Simulation summary

crystal; symmetry; case; functional; remark; result
CuPN2; I-42d; -; DD-r2SCANH; -; "calculated largest energy gap near the Fermi level 3.550 eV; calculated HOMO-LUMO gap 3.550 eV"
Zr4ZnGa; I422; -; OFR2; -; density of states within about 0.4 eV of the Fermi energy 1.006 states/eV per atom
LaAu4AgGa2; R-3m; (11-20) surface, 8.9 Å film; r2SCAN+D4; -; workfunction 4.2 eV
WFe4Al; F-43m; zinc substitutional on aluminum, on 1 of 4 sublattice sites; PBEsol; -; substitutional energy 0.9 eV
V4Mo5(100); I4/mmm; 9.1-Å-thick slab; PET-MAD-S 1.6 (machine-learned potential); -; surface formation energy 3.3 J m⁻²
AuCu2Zn; P4/mmm; lithium substitutional on zinc, on 1 of 8 sublattice sites; r2SCAN; -; substitutional energy -0.3 eV
Ag2CdSnS2Se2; P1; -; WC; doubtful: it includes the strain energy of another functional's geometry; formation energy -0.3 eV/atom
SrYAuS3; P21/m; -; SOGGA11; -; calculated electronic band gap 0.6 eV
Ti4NiGe3; I4/mcm; -; PET-OMat-S (machine-learned potential); without LO-TO splitting; ω_max(Γ) 340 cm⁻¹
NiSe; R-3m; sheet, 1 layer; rVV10; -; workfunction 4.8 eV
CaPbCu2As2F2; Imma; -; HSE06; -; formation energy -1.3 eV/atom
MgCd2Se3; C2/m; -; r2SCAN; -; formation energy -0.9 eV/atom